r²SCAN predicts that the coincidence interface of B20 CoSi(001) with Ta-terminated WC-type TaN(0001) (periodic interface cell with 8:21 surface cells, 0° between the lattices, TaN strain -0.5% × -1.5%) (remark: an idealized interface; the interface was relaxed in a higher electronic state) has a closest Co-N contact distance between the two sides of the interface of 3.55 angstrom, a closest Co-Ta contact distance between the two sides of the interface of 2.39 angstrom, a closest Si-N contact distance between the two sides of the interface of 3.57 angstrom and a closest Si-Ta contact distance between the two sides of the interface of 2.43 angstrom.